Simulation summary

monoclinic HfO₂ in P2₁/c, no. 14, complex of substitutional Zr on the Hf site and substitutional N on the O site, charge 0, spin 1/2, on the O site with 3 Hf at a mean 2.08 Å, about C1 symmetry, nucleus: O with 3 Hf at 2.05 to 2.13 Å, 2.79 Å from the atom with the most spin by DD-PBE0 on HSE06 geometries (remark: this charge is never the stable one; the sign means little, as η is near 1) => C_Q(¹⁷O) -0.57 MHz